DFT results

| Formula | Symmetry | experimental value | Method | K_0 [GPa] |
|---|---|---|---|---|
| La4 P1 Te3 | Pm3̄m, cubic | - | PET-OMAD-S (machine-learned potential) | 54 |
| vanadium (V) | Im3̄m, cubic | bulk modulus 154 GPa (isothermal, K' fixed at ultrasonic value, high-pressure X-ray diffraction) | DFT-PBEsol | 198 |
| chalcopyrite CuInSe2 | I-42d | bulk modulus 53.6 GPa (chalcopyrite) | DFT-PBEsol | 63 |
| zinc germanium nitride (ZnGeN₂) | R3m, rhombohedral | - | PET-OMAD-S (machine-learned potential) | 158 |
| CsCl-type ScCd | - | - | DFT-PBEsol | 77 |
| Hg1 Mg1 S2 | P4̄m2, tetragonal | - | PET-OMAD-S (machine-learned potential) | 57 |
| CdBi2O6 | P-31m | - | DFT-PBEsol | 102 |
| B6 Hf1 Y2 | R3̄m, rhombohedral | - | PET-OMAD-S (machine-learned potential) | 180 |